Calculated properties

Formula & Space group & Functional & Principal component of the electric field gradient at the silicon site [×10²¹ V/m²] & Asymmetry parameter of the electric field gradient at Si \\
\hline
Co2FeSi & #123 & r²SCAN & 1.89 & 0.00 \\